Computed values

## BeMgMn2Te4 (R3m, no. 160)
MACE-MPA-0 (machine-learned potential) results
remark: not the ground state
formation energy: -0.3 eV/atom

## AlB2-type tungsten diboride
PBEsol results
mean density of states in a window of roughly ±0.4 eV centred on E_F: 0.437 states/eV per atom

## SrCu3InS4 (Ama2)
SevenNet-l3i5 (machine-learned potential) results
average volume per atom: 21 Å3/atom

## Gd2S3-type scandium sesquioxide (Pnma, no. 62)
PBEsol results
Debye temperature derived from elastic moduli: 654.8 K

## MnSn3Sr (Pm-3m, no. 221)
SevenNet-l3i5 (machine-learned potential) results
remark: not the ground state
average volume per atom: 28 Å3/atom

## P4Ta3 (Immm, no. 71)
PBEsol results
average volume per atom: 15 Å3/atom

## Cs2O4PTl (Imm2, no. 44)
r2SCAN results
formation energy: -2.1 eV/atom

## AuMo3 (Pm-3n, no. 223)
PBEsol+SOC results
mean density of states in a window of roughly ±0.2 eV centred on E_F: 0.779 states/eV per atom

## C2MnMo3Sn2 (P3m1, no. 156)
PET-OMat-S (machine-learned potential) results
incompressibility: 114 GPa

## Pd5TeV (P4/mmm, no. 123), uniaxial [001] strain of -1.5%
HSE06 results
magnetization M: 0.0 Bohr magnetons per atom

## C4S6 (P21/c, no. 14), at 3 GPa
LDA results
electron effective mass m*: 0.89 m0

## CoMo4Ti (C2/m, no. 12)
r2SCAN results
average volume per atom: 15 Å3/atom